Calculated properties

Compound & System & Functional & Remark & Adsorption energy before reaction (negative if bound) [eV] & Reaction energy (from the separated reactants to the separated products) [eV] & Reaction energy (from the separated reactants to the separated products, at the best site found) [eV] & Reaction energy (from the separated reactants to the adsorbed products, before desorption) [eV] & Desorption energy of the gaseous product [eV] \\
\hline
chlorine-covered α-cristobalite SiO$_2$(101) at 4.9 Cl atoms/nm² & etch step (*O)SiCl3 + HCl(g) → *OH + SiCl4(g) (HCl breaking the last Si-O back bond; once the site has reacted with 2 HCl), cell area 1.63 nm² & RPBE//r2SCAN+rVV10 & not checked against measurements & 0.06 & -0.51 & -0.55 & -0.12 & -0.39 \\